## rhombohedral Ba6YCr(BO3)6 (R-3, No. 148)
HSE06 hybrid DFT results
computed minimum direct band gap: 5.39 eV
density: 4.96 g/cm^3
formation energy with respect to competing phases: -15 meV per atom

## L12-ordered NiPd3(111) surface
r2SCAN meta-GGA results
remark: on (111), next to Ni and Pd
dissociative chemisorption energy of H2O with fragments on neighbouring sites at the r²SCAN level: -0.32 eV

## monoclinic Sm2OSe2 (P21/c, No. 14)
r²SCAN+rVV10 results
remark: 4f moments left out
net magnetic moment μ: 0.00 μB/atom

## Ge2Sb2S5 (P-3m1)
r2SCAN meta-GGA results
enthalpy of formation: -0.16 eV/atom

## LiNi3O4 (C2/m), (001) surface
r²SCAN+U+rVV10 results
specific surface energy: 1.15 J m-2

## rock-salt HoTe
r2SCAN meta-GGA results
remark: 4f moments left out
net magnetic moment μ: 0.00 μB/atom

## cubic PrB12 (Fm-3m, No. 225)
r2SCAN meta-GGA results
shear modulus of elasticity: 210 GPa
elastic modulus: 478 GPa

## orthorhombic YPd4Si2 (Pnma, No. 62)
r2SCAN meta-GGA results
net magnetic moment μ: 0.00 μB/atom